Crystal, Space group, Case, Theory, Remark, Result, experiment
RhPt2Bi4, C2/m, "(001) surface, 18.2 Å film", r²SCAN+D3(BJ)-ATM, -, density of states within about 0.2 eV of the Fermi energy 0.496 states/eV per atom, -
monoclinic CdSnO₂, "Pm, monoclinic", "point defect V_O (q = 0) (site 2 of 6), 24-site supercell", r²SCAN0, -, calculated largest spacing between adjacent energy levels near the Fermi level 1.625 eV; calculated ε(lowest unoccupied) − ε(highest occupied) 1.625 eV, -
MgZrRh, P4/nmm, "In substituting for Mg, 1 in 18", PET-OMAD-S (machine-learned potential), -, ΔE_sub -0.14 eV, -
LaNiCu2, R3m, "(11-20) surface, 8.2 Å film", vdW-DF3-opt1, doubtful: it includes the strain energy of another functional's geometry, E_surf 1.49 J/m^2, -
LaSc3Al8, P3m1, -, r²SCAN-L, -, density of states within about 0.4 eV of the Fermi energy 0.575 states/eV per atom, -
cubic NbMo, "Pm-3m, cubic", -, PET-OMAD-S (machine-learned potential), -, isotropic aggregate VP 5.365 km/s; shear sound speed (polycrystalline) 2.429 km/s; Debye characteristic temperature from elastic data 321.7 K, "Nb0.5Mo0.5 (alloy, bcc, Im-3m): Debye temperature = 380 K (calorimetric)"
hexagonal CrAl₃, "P6₃/mmc, hexagonal", -, TM, -, magnetic moment 0.61 μB/atom, -
CdHg2Se3, Cc, "(010) surface, 13.0 Å film", HISS, -, calculated VBM–CBM gap 1.46 eV, -
hexagonal Mg₅ZnGa₂, "P6₃/mmc, hexagonal", "point defect Ca_Mg (4-fold site), 1 out of 30", DFT-HSE06, -, density of states within about 0.4 eV of the Fermi energy 0.242 states/eV per atom, -
Be2Zn3SSe4, I-4m2, -, DFT-HSE06, -, a 3.814 angstrom; c 27.45 angstrom, -
rhombohedral hafnium(IV) nitride(10-11), "R-3m, rhombohedral", 14.6 Å thick, SevenNet-0 (machine-learned potential), -, E_surf 0.86 J/m^2, -
trigonal PtAuGa₂, "P-3m1, trigonal", "point defect Ag_Au, 1 out of 9", PET-OMAD-S (machine-learned potential), -, ΔE_sub 0.56 eV, -